Calculated properties

Within rev-vdW-DF2, NiCl adsorbed on Al/Ni-terminated NiAl(110) precovered with 7.5 Cl per nm² (0.94 nm² cell) (remark: this method missed its lab check on clean surfaces) is found to have a formation energy w.r.t. Ni(s) + HCl(g) + H2(g) of -0.16 eV and a change in adsorption energy relative to the clean surface (positive = weaker binding) of 0.32 eV. Within PBEsol on r2SCAN geometries, zirconium interstitial in amorphous Ni60Nb40 (relaxed from the largest voids, mean over sites) (remark: not checked against measurements; a learned potential made the glass) is found to have a solution energy relative to bulk Zr of 0.84 eV.